r²SCAN predicts that the neutral Mo vacancy (Vac_Mo) in V2MoCo in Fm-3m (supercell size: 32 atoms, reference: pure elements) has a formation enthalpy of 2.00 eV.

r²SCAN predicts that NaTl2MnCl6 in I4/m has a highest spin magnetic moment among all atomic sites of 3.733 μ_B.

PET-MAD-S 1.6+D3(BJ) (machine-learned potential) predicts that the neutral Te vacancy (V_Te) (site 5 of 6) in MgHg2Zn3Te6 in P3m1 (supercell size: 48 atoms, reference: pure elements) has a formation enthalpy of 1.98 eV.

rev-vdW-DF2 predicts that a (100) film of SrScSn (about 7 Å thick (on the ordered crystal's own axes), with Mn for the outermost Sc) has a DOS within ~0.2 eV of EF of 0.958 states/eV per atom, a spin polarisation near the Fermi level of -37.28 % and a highest spin magnetic moment among all atomic sites of 3.689 μ_B.